First-principles data

We ran SevenNet-0 (machine-learned potential) on Ba3CdSb2O9 in P-3m1 and found that its bulk modulus B_0 is 112 GPa.